Computed values

| Crystal | Symmetry | System | Functional | Result | experimental value |
|---|---|---|---|---|---|
| AlGaAsSb | P3m1 | substitutional bismuth impurity at the antimony site (next to 4 Ga), 1/9 substitution | r²SCAN | cell parameter a 4.191 angstrom; unit-cell edge length c 20.57 angstrom; mean distance between the dopant and its 4 nearest neighbours 2.673 angstrom; ΔV_atom/V_atom 0.633 % | - |
| ScIn2Al3N6 (scandium indium aluminum nitride) | Cm | - | r²SCAN | cell parameter a 12.24 angstrom; unit-cell parameter b 3.292 angstrom; unit-cell edge length c 7.754 angstrom | - |
| Sn2Zn2Ag4S2Te5I | P1 | closely spaced impurity pair | r²SCAN | cell parameter a 8.770 angstrom; unit-cell parameter b 11.59 angstrom; unit-cell edge length c 11.45 angstrom; closest separation of the I atom pair 3.857 angstrom | - |
| ilmenite-type ZnGeO3 | R-3 | - | HSE | cell parameter a 4.962 angstrom; unit-cell edge length c 13.90 angstrom; calculated density 6.251 g/cm^3; average nearest-neighbor distance ⟨d_NN⟩ 1.894 angstrom; shortest nearest-neighbor distance 1.868 angstrom | a = 4.957, c = 13.86 Å (ilmenite type, high-pressure phase) |
| Ba2CaSeO6 | Fm-3m | Sb substituting for Ca, 1 in 4 | r²SCAN | cell parameter a 8.267 angstrom; mean distance between the dopant and its 6 nearest neighbours 2.207 angstrom; ΔV_atom/V_atom 2.352 % | - |
| In4HgTe3 | P2/c | - | r²SCAN | cell parameter a 7.675 angstrom; unit-cell parameter b 8.800 angstrom; unit-cell edge length c 7.539 angstrom | - |
| Co2Ga2Ge (cobalt gallium germanide) | P-3m1 | substitutional tin impurity at the gallium site, 1/12 substitution | r²SCAN | cell parameter a 3.968 angstrom; unit-cell edge length c 4.949 angstrom; mean distance between the dopant and its 11 nearest neighbours 2.739 angstrom; ΔV_atom/V_atom 1.604 % | - |
| NiB2SiO6 | R-3 | substitutional iron impurity at the nickel site, 1/7 substitution | r²SCAN | cell parameter a 4.482 angstrom; unit-cell edge length c 13.95 angstrom; mean distance between the dopant and its 6 nearest neighbours 2.132 angstrom; ΔV_atom/V_atom 0.576 % | - |
| MgScRhPd | - | (110) film, about 11 Å thick | GGA-PBEsol | cell parameter a 4.474 angstrom; unit-cell parameter b 6.327 angstrom; average nearest-neighbor distance ⟨d_NN⟩ 2.671 angstrom; thickness excluding van der Waals radii 9.373 angstrom | - |
| Ta2WMoC4 (tantalum tungsten molybdenum carbide) | P3m1 | substitutional niobium impurity at the tantalum site (site 1 of 2), 1/8 substitution | r²SCAN | cell parameter a 2.973 angstrom; unit-cell edge length c 11.40 angstrom; mean distance between the dopant and its 6 nearest neighbours 2.269 angstrom; ΔV_atom/V_atom 0.029 % | - |
| laurionite-type BaHOI | - | - | r²SCAN | cell parameter a 8.048 angstrom; unit-cell parameter b 4.510 angstrom; unit-cell edge length c 11.22 angstrom | - |
| D0c AlPt3 | - | substitutional titanium impurity at the aluminum site, 1/8 substitution | r²SCAN | cell parameter a 5.495 angstrom; unit-cell edge length c 7.830 angstrom; mean distance between the dopant and its 12 nearest neighbours 2.754 angstrom; ΔV_atom/V_atom 0.158 % | - |
| ScOCl | - | substitutional tellurium impurity at the chlorine site in a sheet, 1/8 substitution | HSE | cell parameter a 3.499 angstrom; unit-cell parameter b 3.942 angstrom; thickness excluding van der Waals radii 6.039 angstrom; mean distance between the dopant and its 2 nearest neighbours 2.947 angstrom; areal strain based on area per atom 0.704 % | - |
| Ga6P2As3Sb | Pm | substitutional silicon impurity at the gallium site (next to 1 As and 3 P), 1/12 substitution | r²SCAN | cell parameter a 6.949 angstrom; unit-cell parameter b 4.038 angstrom; unit-cell edge length c 9.756 angstrom; mean distance between the dopant and its 4 nearest neighbours 2.370 angstrom; ΔV_atom/V_atom 0.045 % | - |
| Zr5BSn3 | P63/mcm | - | r²SCAN | cell parameter a 8.551 angstrom; unit-cell edge length c 5.830 angstrom | - |
| Y3Sc4InN8 (yttrium scandium indium nitride) | R3m | - | r²SCAN | cell parameter a 3.311 angstrom; unit-cell edge length c 64.42 angstrom | - |
| HfSbS4 | - | sheet | r²SCAN | cell parameter a 3.670 angstrom; unit-cell parameter b 6.508 angstrom; thickness excluding van der Waals radii 2.925 angstrom | - |
| CuSbF6 | Fm-3m | - | r²SCAN | cell parameter a 8.066 angstrom | - |
| Pt5NiAs (platinum nickel arsenide) | Pmmm | substitutional phosphorus impurity at the arsenic site, 1/4 substitution | GGA-PBEsol | cell parameter a 3.863 angstrom; unit-cell parameter b 3.868 angstrom; unit-cell edge length c 7.031 angstrom; mean distance between the dopant and its 8 nearest neighbours 2.445 angstrom; ΔV_atom/V_atom -1.177 % | - |
| Mo-Rh-Co compound MoRh2Co | I4/mmm | - | r²SCAN | cell parameter a 3.800 angstrom; unit-cell edge length c 7.471 angstrom | - |
| Pd-Au-Al compound Pd3Au2Al | Cmmm | - | r²SCAN | cell parameter a 4.172 angstrom; unit-cell parameter b 12.54 angstrom; unit-cell edge length c 7.121 angstrom | - |
| Mg2Pd4In3 | P-3m1 | - | r²SCAN | cell parameter a 4.570 angstrom; unit-cell edge length c 8.685 angstrom | - |
| TaTl3S3Se | R3m | - | r²SCAN | cell parameter a 10.83 angstrom; unit-cell edge length c 7.027 angstrom | - |
| MgCo6P4 | P-6m2 | C substituting for P (9-fold site), 1 in 12 | r²SCAN | cell parameter a 6.508 angstrom; unit-cell edge length c 3.266 angstrom; mean distance between the dopant and its 9 nearest neighbours 2.146 angstrom; ΔV_atom/V_atom -1.952 % | - |